DFT results

Task: estimate the transition-state theory on rev-vdW-DF2//r²SCAN+rVV10 result for bis(cyclopentadienyl)dimethylhafnium adsorbed on a full inhibitor layer of trimethoxy(propyl)silane (bound by Si(nPr)(OMe)3 + H* → SiC5H13O2* + CH4O; 2.8 per nm²) on a-SiO2 slab with 4.1 surface OH per nm² (supercell area of 1.45 nm²) (remark: not checked against measurements; one patch of a glass that a learned potential made; the slab has a lower form; with estimated vibrations).
Answer: lg(k_des/s⁻¹), molecular desorption, T = 150 °C 12.4

Q: What does transition-state theory on optB88-vdW//r²SCAN+rVV10 give for bis(cyclopentadienyl)dimethylhafnium adsorbed on a full inhibitor layer of acetic acid (bound by AcOH → C2H3O2* + ½ H2; 7.4 per nm²), less one molecule per cell, on bare tungsten(110) (supercell area of 1.48 nm²) (remark: not checked against measurements; with estimated vibrations)?
A: The lg(k_des/s⁻¹), molecular desorption, T = 150 °C is 11.8 and the lg(k_des/s⁻¹), molecular desorption, T = 250 °C is 13.0.